Computed values

At the r2SCAN+rVV10 level, CrSCl in F-43m shows a formation energy of -1.27 eV per atom.
At the r2SCAN meta-GGA level, orthorhombic Sr2Ir2Zn in No. 71 shows a volume of 22.8 Å³ per atom.
At the r2SCAN meta-GGA level, rhombohedral Nb3N2 in No. 167 shows a shear modulus of 129.5 GPa and a Young's modulus of 338 GPa.
According to LAK, monoclinic Mg2ZnP2 in No. 10 has a volume of 18.5 Å³ per atom.
At the r2SCAN meta-GGA level, ThFe2Co3 in P6/mmm shows a density of 9.81 g/cm³, an energy above competing phases of 106 meV/atom, a cohesive energy of 4.99 eV/atom and a states at Fermi level of 0.56 per eV per atom.
At the DD-r2SCANH with spin-orbit coupling level, monoclinic Cs2AgTaSe4 in No. 5 shows an excess of the least direct gap over the band gap by DD-r2SCANH of 0.10 eV.
At the DFT (PBE) level, Zr3Rh3AlSn2 in P-62m shows a calculated band gap of 0.00 eV.
At the r2SCAN+rVV10 level, monoclinic Li2CdCl4 in No. 7 shows a formation energy of -1.79 eV per atom.
According to r2SCAN meta-GGA, cubic Ta2CrRh in No. 225 has a volume of 15.3 Å³ per atom.
At the r2SCAN meta-GGA level, LaRe2Ru2Si2 in Cmmm (no spin) shows a density of 10.87 g/cm³, a cohesive energy of 6.50 eV/atom and a states at Fermi level of 0.255 per eV per atom.
At the r2SCAN meta-GGA level, monoclinic LiLuO2 in No. 12 shows a formation energy of -3.15 eV per atom.
According to r2SCAN meta-GGA, triclinic Gd2Pt12B5 in No. 1 has a density of 16.09 g/cm³, an energy above competing phases of 29 meV/atom, a cohesive energy of 6.26 eV/atom and a states at Fermi level of 0.30 per eV per atom.